Simulation summary

K3LuTa2O8 (P-3m1) by r²SCAN+D3(BJ)-ATM -> conduction-band effective mass 0.53 m_0
RbSrBiBr6 (P312) by DFT (r2SCAN) -> conduction-band effective mass 1.06 m_0
ordered CdSnP1.5Sb0.5 (C2) by TASK -> conduction-band effective mass 0.08 m_0
PoGa2S4 (I4/m) by r²SCAN+D3(BJ) -> conduction-band effective mass 0.37 m_0
HfSi3C4 (R3m) by DFT (r2SCAN) -> conduction-band effective mass 0.75 m_0
SrSnSe2 (Cm) by MN15-L -> conduction-band effective mass 0.23 m_0
BaSrW2O8 (I-4m2) by LDA+U -> conduction-band effective mass 1.00 m_0
TiSiC2 (P63mc) by DFT-PBEsol -> conduction-band effective mass 0.36 m_0
La6IrO12 (R-3) by r²SCAN+D3(BJ)-ATM (remark: doubtful) -> conduction-band effective mass 3.62 m_0
MgPbSe2 (P-3m1) by hybrid DFT (HSE06) -> conduction-band effective mass 0.26 m_0
K2LaBiTe4 (P2/m) by vdW-DF2 -> conduction-band effective mass 0.23 m_0
Rb4HCl3 (Cmmm) by DFT (LDA) -> conduction-band effective mass 0.82 m_0
CsIrSe2 (P-3m1) by AK13 -> conduction-band effective mass 0.60 m_0
AuPSe4 (P-1) by HSE06+D3(BJ) -> conduction-band effective mass 0.54 m_0
CaWSe4 (I41/a) by HLE17 -> conduction-band effective mass 0.92 m_0
LuScCu2O2Te2 (P4mm) by DFT (r2SCAN) -> conduction-band effective mass 1.44 m_0
Na2AgAsSe4 (I-4) by r²SCAN+D3(BJ) -> conduction-band effective mass 2.93 m_0
Cs2PdH6 (Fm-3m) by DFT-PBEsol -> conduction-band effective mass 1.02 m_0
HfPd2O6 (P-31m) by r²SCAN+rVV10 -> conduction-band effective mass 0.59 m_0
ordered Mg0.25Cd0.25Zn0.5O (Cmmm) by DFT (r2SCAN) -> conduction-band effective mass 0.22 m_0
BaSr3AsSbBr2 (Pm) by DFT (r2SCAN) (remark: doubtful) -> conduction-band effective mass 0.43 m_0
K3RbBeP2 (R3m) by DFT (LDA) -> conduction-band effective mass 0.29 m_0
HgZn2S3 (R3m) by DFT-PBEsol -> conduction-band effective mass 0.10 m_0
GeSi6C7 (I-4m2) by DFT (r2SCAN) (remark: doubtful) -> conduction-band effective mass 0.32 m_0
SrPtSeO6 (P312) by r²SCAN+D3(BJ)-ATM -> conduction-band effective mass 1.62 m_0
CaLa2SnO6 (R3) by DFT (r2SCAN) -> conduction-band effective mass 0.70 m_0
PbN3Cl (P21/m) by SG4 (remark: doubtful) -> conduction-band effective mass 0.73 m_0
Rb3CdH5 (I4/mcm) by r²SCAN+D4 -> conduction-band effective mass 0.56 m_0
ordered InCl0.4Br0.6 (C2/m) by optB88-vdW (remark: doubtful) -> conduction-band effective mass 0.29 m_0
PbZn3TeSSe2 (Cm) by OFR2 -> conduction-band effective mass 0.25 m_0
Cu2AgVTe4 (P-42m) by SCAN -> conduction-band effective mass 2.27 m_0
CuAl2Se3I (Cm) by r²SCAN+D3(BJ) -> conduction-band effective mass 0.21 m_0